Computed values

Q: What does r²SCAN+rVV10 give for a disordered solid solution of Sn(Se₀.₉₄₄₅Te₀.₀₅₅₅)₂ in #164?
A: The average Sn–Se nearest-neighbor distance is 2.72 Å and the average Sn–Te nearest-neighbor distance is 2.89 Å.

Q: What does r²SCAN with HSE06 band edges give for a La substitutional on Ca in cubic calcium difluoride (under the most favorable growth conditions for the defect) (remark: further charges may be stable)?
A: The formation energy with the Fermi level at midgap is -2.18 eV.

Q: What does HSE06 give for N on O's site in Li2Ti6O13 in C2/m (site 4i at 0.3 0 0.57) (remark: further charges may be stable)?
A: The charge-state transition level (-/3+) referenced to the VBM is 1.97 eV and the charge-state transition level (-/3+) under the CBM is 2.66 eV.

Q: What does r²SCAN give for F on O's site next to F on O's site in InGaZnO4 in P2/m (an ordered alloy)?
A: The Eb (F_O (q = +1) + F_O (q = +1) → (F_O–F_O) (q = +2), energy released on pairing) is -0.30 eV.

Task: estimate the r²SCAN+rVV10 result for the neutral La vacancy in orthorhombic LaAsTe in #62 (La-rich regime).
Answer: formation energy before relaxation 6.73 eV

Task: estimate the r²SCAN result for the (112̄6) surface of rhombohedral Zr₃O in #155 (outermost layer 3 Zr, subsurface O).
Answer: WF 3.8 eV

Task: estimate the HSE06 result for the (101) surface of stannite-type CdCu₂SiTe₄ (outermost layer a half-occupied layer of Cd, subsurface Te, from the bulk band edges).
Answer: ionisation energy 5.2 eV

Task: estimate the r²SCAN result for N on O's site next to Nb on Zr's site in monoclinic ZrO2 in P21/c (remark: N_O–Nb_Zr(+5) may not be converged).
Answer: charge-state transition level (3+/5+) referenced to the VBM 0.54 eV